According to GGA-PBE, a (11-20)-oriented surface of nickeline (nickel monoarsenide) (3.6 Å film) has a mean distance to the closest neighbouring atom of 2.338 Å, a slab thickness between the outermost nuclei of 2.342 Å and a closest atom–atom distance of 2.338 Å.
According to r²SCAN, a (11-20)-oriented surface of Al2PAs in R3m (7.9 Å film) has a mean distance to the closest neighbouring atom of 2.355 Å, a slab thickness between the outermost nuclei of 6.519 Å and a closest atom–atom distance of 2.314 Å.
According to GGA-PBEsol, a (100)-oriented surface of Ni2Fe5 in C2/m (12.2 Å film) has a mean distance to the closest neighbouring atom of 2.401 Å, a slab thickness between the outermost nuclei of 11.29 Å and a closest atom–atom distance of 2.335 Å.
According to GGA-PBEsol, the (11-20) surface of Hf2Ti2C3N in R-3m (4.7 Å film) has a mean distance to the closest neighbouring atom of 2.138 Å, a slab thickness between the outermost nuclei of 3.239 Å and a closest atom–atom distance of 2.025 Å.
At the GGA-PBE level, a (100)-oriented surface of Mo2W2Nb in C2/m (6.5 Å film) shows a mean distance to the closest neighbouring atom of 2.645 Å, a slab thickness between the outermost nuclei of 4.936 Å and a closest atom–atom distance of 2.631 Å.
At the DFT-LDA level, a (110)-oriented surface of 3C-aluminium nitride (18.5 Å film) shows a mean distance to the closest neighbouring atom of 1.856 Å, a slab thickness between the outermost nuclei of 16.85 Å and a closest atom–atom distance of 1.772 Å.
According to GGA-PBEsol, the (001) surface of Cr3S4 in C2/m (15.5 Å film) (remark: not the ground state) has a mean distance to the closest neighbouring atom of 2.290 Å, a slab thickness between the outermost nuclei of 14.90 Å and a closest atom–atom distance of 2.182 Å.
According to GGA-PBEsol, a (010)-oriented surface of diniobium pentoxide in Pmmn (12.9 Å film) has a mean distance to the closest neighbouring atom of 1.864 Å, a slab thickness between the outermost nuclei of 10.97 Å and a closest atom–atom distance of 1.788 Å.
According to GGA-PBEsol, a (100)-oriented surface of NiCoSi2 in Pmn21 (9.4 Å film) has a mean distance to the closest neighbouring atom of 2.228 Å, a slab thickness between the outermost nuclei of 7.689 Å and a closest atom–atom distance of 2.180 Å.
According to GGA-PBEsol, a (110)-oriented surface of cupric selenide in F-43m (3.8 Å film) has a mean distance to the closest neighbouring atom of 2.263 Å, a slab thickness between the outermost nuclei of 2.285 Å and a closest atom–atom distance of 2.263 Å.
At the GGA-PBEsol level, a thin (001)-oriented layer of lead monoselenide (about 9 Å thick, with Ba for the outermost Pb) shows a mean distance to the closest neighbouring atom of 3.085 Å, a vertical distance between the top and bottom atoms of 6.291 Å and a first-neighbor distance from a substitutional site to the film's host atoms of 3.085 Å.
According to GGA-PBEsol, a (100)-oriented surface of hafnium titanate in I-4m2 (3.9 Å film) has a mean distance to the closest neighbouring atom of 1.891 Å, a slab thickness between the outermost nuclei of 3.199 Å and a closest atom–atom distance of 1.777 Å.
According to r²SCAN, a (010)-oriented surface of orthorhombic platinum monosilicide (3.6 Å film) has a mean distance to the closest neighbouring atom of 2.428 Å, a slab thickness between the outermost nuclei of 2.615 Å and a closest atom–atom distance of 2.428 Å.
According to GGA-PBE, a (101)-oriented surface of tungsten hemiboride in I4/mcm (3.6 Å film) has a mean distance to the closest neighbouring atom of 2.173 Å, a slab thickness between the outermost nuclei of 2.119 Å and a closest atom–atom distance of 1.951 Å.
At the DFT-LDA level, the (110) surface of rutile TiO2 in P42/mnm (6.4 Å film) shows a mean distance to the closest neighbouring atom of 1.835 Å, a slab thickness between the outermost nuclei of 5.925 Å and a closest atom–atom distance of 1.760 Å.
According to GGA-PBEsol, a (11-20)-oriented surface of PtCrTe2 in P-3m1 (8.3 Å film) (remark: doubtful) has a mean distance to the closest neighbouring atom of 2.674 Å and a closest atom–atom distance of 2.635 Å.
According to GGA-PBEsol, a (110)-oriented surface of VTiC2 in P4/mmm (12.6 Å film) has a mean distance to the closest neighbouring atom of 2.051 Å, a slab thickness between the outermost nuclei of 10.61 Å and a closest atom–atom distance of 1.922 Å.
At the DFT-LDA level, a (100)-oriented surface of niobium diarsenide in C2/m (8.1 Å film) shows a mean distance to the closest neighbouring atom of 2.597 Å, a slab thickness between the outermost nuclei of 6.324 Å and a closest atom–atom distance of 2.550 Å.
At the PBE+D3(BJ) level, a sheet of TiSnS3Se in Pm (2 layers) shows a mean distance to the closest neighbouring atom of 2.490 Å, a vertical distance between the top and bottom atoms of 8.901 Å and a mean layer spacing of 5.805 Å.
According to r²SCAN, a (110)-oriented surface of CsCl-type thallium monoiodide (5.9 Å film) has a mean distance to the closest neighbouring atom of 3.452 Å, a slab thickness between the outermost nuclei of 2.940 Å and a closest atom–atom distance of 3.452 Å.
According to GGA-PBEsol, a thin (001)-oriented layer of PtZn (about 7 Å thick, with Al for the outermost Pt) has a mean distance to the closest neighbouring atom of 2.463 Å, a vertical distance between the top and bottom atoms of 5.500 Å and a first-neighbor distance from a substitutional site to the film's host atoms of 2.391 Å.
At the GGA-PBE level, the (10-10) surface of ZrTi2C3 in P-3m1 (8.2 Å film) shows a mean distance to the closest neighbouring atom of 2.084 Å, a slab thickness between the outermost nuclei of 6.946 Å and a closest atom–atom distance of 1.988 Å.
At the PBE+D3(BJ) level, a two-dimensional crystal of Mn4Se3Te in Amm2 (2 layers) shows a mean distance to the closest neighbouring atom of 2.391 Å, a vertical distance between the top and bottom atoms of 9.271 Å and a mean layer spacing of 5.895 Å.
According to GGA-PBEsol, a (11-20)-oriented surface of HfSiC2 in P3m1 (4.9 Å film) has a mean distance to the closest neighbouring atom of 1.939 Å, a slab thickness between the outermost nuclei of 3.609 Å and a closest atom–atom distance of 1.791 Å.
At the GGA-PBE level, the (110) surface of SrCa2F6 in Immm (13.0 Å film) shows a mean distance to the closest neighbouring atom of 2.395 Å, a slab thickness between the outermost nuclei of 11.36 Å and a closest atom–atom distance of 2.359 Å.
According to r²SCAN+D3(BJ), a two-dimensional crystal of diindium pentatelluride in Cmc21 (1 layer) has a mean distance to the closest neighbouring atom of 2.812 Å, a vertical distance between the top and bottom atoms of 4.121 Å, an a of 4.321 Å and a b lattice parameter of 16.66 Å.
According to GGA-PBEsol, a (10-10)-oriented surface of wurtzite cadmium(II) selenide (11.2 Å film) has a mean distance to the closest neighbouring atom of 2.589 Å, a slab thickness between the outermost nuclei of 9.216 Å and a closest atom–atom distance of 2.523 Å.
At the GGA-PBEsol level, a (11-20)-oriented surface of TiSiC2 in P3m1 (4.9 Å film) shows a mean distance to the closest neighbouring atom of 1.868 Å, a slab thickness between the outermost nuclei of 3.472 Å and a closest atom–atom distance of 1.796 Å.
At the r²SCAN level, a (11-20)-oriented surface of ZnCdS2 in P3m1 (3.9 Å film) shows a mean distance to the closest neighbouring atom of 2.306 Å, a slab thickness between the outermost nuclei of 2.539 Å and a closest atom–atom distance of 2.252 Å.
At the GGA-PBE level, the (110) surface of Ru2Pt2NiAl5 in P4mm (8.7 Å film) shows a mean distance to the closest neighbouring atom of 2.528 Å, a slab thickness between the outermost nuclei of 6.849 Å and a closest atom–atom distance of 2.385 Å.
According to PBE+D3(BJ), a two-dimensional crystal of MoNbS2Se2 in Pm (2 layers) has a mean distance to the closest neighbouring atom of 2.458 Å, a vertical distance between the top and bottom atoms of 9.405 Å and a mean layer spacing of 6.073 Å.
At the GGA-PBE level, a (110)-oriented surface of CsCl-type WTa (11.5 Å film) shows a mean distance to the closest neighbouring atom of 2.768 Å, a slab thickness between the outermost nuclei of 9.091 Å and a closest atom–atom distance of 2.753 Å.